Calculated properties

Compound & Space group & Case & Functional & Remark & Calculated band-gap energy [eV] \\
\hline
LuAgTe$_{2}$ & No. 164 & - & LDA & - & 0.56 \\
BaPd$_{2}$P$_{4}$ & No. 139 & - & r2SCAN+rVV10 & - & 0.00 \\
MnCoGe & P63/mmc & (10-10) surface, 13.9 Å film & HSE & - & 0.00 \\
TiMo$_{6}$ & No. 69 & (010) surface, thickness t = 11.1 Å & N12 & - & 0.00 \\
ScHfZn$_{2}$ & - & (110) thin film, thickness t ≈ 9 Å & HSE & - & 0.00 \\
TlCdCrCl6 & P312 & - & EV93 & - & 1.98 \\
BaRhZn$_{2}$ & No. 160 & (11-20) surface, thickness t = 4.4 Å & HSE & - & 0.00 \\
NbCoGe & No. 62 & (010) surface, thickness t = 5.6 Å & HSE & - & 0.00 \\
Hf$_{2}$ZrSn$_{2}$S$_{10}$ & No. 8 & - & HSE06+D3(BJ) & - & 1.30 \\
Ti$_{4}$Rh$_{5}$Al & No. 123 & (110) surface, thickness t = 6.2 Å & HSE & - & 0.00 \\
PdAuSnBi & P3m1 & - & HSE & - & 0.00 \\
SnGe$_{3}$S$_{6}$SeTe & No. 160 & - & HSE & doubtful: the k-points may have missed a band edge, or a crossing of bands & 0.29 \\
Ge5SSe3Te & R3m & - & HSE & - & 0.51 \\
RhZnBi$_{4}$ & No. 123 & - & HSE & - & 0.00 \\
Mg$_{2}$ZnHgTe$_{4}$ & No. 6 & - & HSE & - & 1.85 \\
ScNi$_{2}$Ga & No. 225 & (110) surface, thickness t = 6.3 Å & HSE12s & - & 0.00 \\